First-principles data

When a two-dimensional crystal of NaAgBi2Cl8 is calculated with PBEsol, the mixing enthalpy ΔH_mix with respect to AgBiCl4 and NaBiCl4 in the same 2D structure is 0.208 meV/atom.